Simulation summary

Task: estimate the PET-OMat-S (machine-learned potential) result for trigonal MoNbSiC3 [P3m1].
Answer: bulk modulus 195 GPa

Task: estimate the r²SCAN result for tetragonal ScBaGeF [P4/nmm] (constrained to the BaScSiF lattice).
Answer: bulk modulus 45 GPa